Computed values

r2SCAN meta-GGA run on amorphous gallium-zinc oxide (5:1 Ga:Zn), O atom (bonded to 3 Ga; 2.64 Å from the defect) at interstitial H (charge -1; as H on metal; nearest metals Ga at 1.6 Å, Ga at 2.1 Å, Ga at 2.5 Å, Ga at 3.0 Å and Ga at 3.7 Å) (remark: such values missed their lab check; a learned potential made the glass; usually not the lowest form at this charge; includes a lasting rearrangement of the glass; the sign means little, as η is near 1) finished: ¹⁷O quadrupole coupling C_Q (eQV_zz/h) = -4.62 MHz, quadrupolar asymmetry parameter ηQ = 0.94
PBEsol on r2SCAN geometries run on Ge on Ru's site in amorphous Ru70Ta30, mean over sites (remark: not checked against measurements; a learned potential made the glass) finished: substitutional energy with respect to bulk germanium and bulk ruthenium = -0.58 eV
TASK run on near-interface Si vacancy in Al2O3/Si(001), 3.0 Å into the Si from interface 2, the lower (001) face of Si against Al2O3, at a site bonded to 4 Si (remark: one site in one model; one charge is only metastable; includes a wider rearrangement of the stack; not converged with the cell's size; the same calculation in HSE06 missed its lab check) finished: -2/-3 CTL with respect to the VBM of Si = 1.34 eV
r2SCAN+rVV10 run on OH-terminated α-cristobalite SiO2(101) with 4.9 single Si-OH groups per nm², loss peak (mostly the O-H stretch of weakly hydrogen-bonded OH bonded to Si) in the infrared difference spectrum (after less before, reacting groups only, field normal to the surface, 20 cm-1 line width) of the step O-MoCl4* + N2H4 → O-MoCl3(NHNH2)* + HCl (earlier: MoCl5 binds at O-H and loses Cl as HCl), 1.6 nm² cell (remark: such values missed their lab check in r2SCAN+rVV10; the product may have lower forms) finished: harmonic frequency = 3677 cm⁻¹
HSE06 hybrid DFT run on β-Si3N4 (P63/m, No. 176), Ge(Si)–Hf(Si), charge -1, spin 1/2, about C1 symmetry, nucleus: Si with 4 N at 1.68 to 1.78 Å, 2.89 Å from the atom with the most spin, the higher in isotropic coupling's size of 2 such (remark: this charge is never the stable one; the isotropic part lacks core polarization) finished: ²⁹Si A-tensor principal component of least magnitude = 8.38 MHz, intermediate-magnitude principal value of the ²⁹Si hyperfine tensor = 8.69 MHz, ²⁹Si A-tensor eigenvalue of greatest magnitude = -11.7 MHz
RPBE ΔSCF on r2SCAN+rVV10 geometries run on fully oxygen-covered TiN(111), with the O adatoms extending the N sublattice and a third of them carrying H, C atom (in CHF2; bonded to H and 2 F, and to O of the surface) of reacted CF2 (turned into CHF2 (with H from the slab, on O)), coverage 1.08 per nm² (remark: its lab check passed, but had no case like this; an idealized termination; other products may be lower) finished: binding energy of the C 1s photoemission line (zero at the Fermi level, calibrated using one measured line) = 291.15 eV
HSE06 hybrid DFT run on cubic Sc2O3 (Ia-3), F on O's site next to F on O's site, in its lowest form at each charge (remark: not checked against measurements) finished: lowest principal elastic dipole moment at charge 0 (positive sign: defect expands the lattice) = 3.5 eV, intermediate eigenvalue of the elastic dipole tensor in charge state 0 (positive for lattice expansion) = 5.1 eV, largest eigenvalue of the defect force-dipole tensor at charge 0 (positive when the defect expands the lattice) = 9.5 eV
LAK on r2SCAN geometries run on amorphous In-Ga oxide (In:Ga = 3:1), O atom (bonded to 4 In at 2.13 to 2.24 Å), defect-free, quenched sample 7 (remark: such values missed their lab check; a learned potential made the glass) finished: ¹⁷O quadrupole coupling C_Q (eQV_zz/h) = 2.58 MHz
RPBE run on Ge at the (10-13)[1-210] symmetric tilt grain boundary in hcp Ru, one solute atom per 0.67 nm² (remark: only its sign in r2SCAN was checked against measurements) finished: Rice-Wang strengthening energy per solute atom (positive = strengthening, negative = embrittling), solute left at its as-cleaved site = -1.31 eV
G0W0@ωB97X-D3(BJ)//ωB97X-D3(BJ) run on gaseous GaCl2(NC4H8), name: dichloro(pyrrolidino)gallium (remark: not checked against measurements) finished: EB of occupied level 20 (numbered from the HOMO, degenerate levels grouped) = 24.5 eV, EB of occupied level 21 (numbered from the HOMO, degenerate levels grouped) = 25.0 eV, EB of occupied level 22 (numbered from the HOMO, degenerate levels grouped) = 27.1 eV, EB of occupied level 23 (numbered from the HOMO, degenerate levels grouped) = 27.3 eV, EB of occupied level 24 (numbered from the HOMO, degenerate levels grouped) = 27.3 eV, EB of occupied level 25 (numbered from the HOMO, degenerate levels grouped) = 28.5 eV
HSE06 on r2SCAN geometries run on amorphous gallium-zinc oxide (2:1 Ga:Zn), Zn atom (neighbours O at 1.92, 1.95, 2.05 and 2.15 Å; nearest metal Ga at 2.95 Å; 5.34 Å from the defect) at an O vacancy holding one H (charge 0; as H on metal; the missing O was bonded to 3 Ga; nearest metals Ga at 2.2 Å, Ga at 2.3 Å, Ga at 2.4 Å, Ga at 2.7 Å and Zn at 3.0 Å) (remark: not checked against measurements; a learned potential made the glass; the isotropic part lacks core polarization; this form is never the stable one in HSE06) finished: isotropic ⁶⁷Zn hyperfine coupling constant = 5.7 MHz, smallest-magnitude principal component of the zinc-67 hyperfine interaction = 5.4 MHz, principal ⁶⁷Zn hyperfine coupling constant of intermediate magnitude = 5.5 MHz, largest-magnitude principal value of the ⁶⁷Zn hyperfine tensor = 6.1 MHz
r2SCAN+rVV10 on rev-vdW-DF2 geometries run on bare Rh(111), ordered monolayer of the amine C4H11N (R-NH2 → RNH2*, R = butyl), 5.36 molecules per nm², 1 per cell (remark: not checked against measurements) finished: ΔE_rxn per molecule (vs uncoated surface + gas, negative if favourable) = -1.33 eV, work function of the surface without the monolayer = 5.25 eV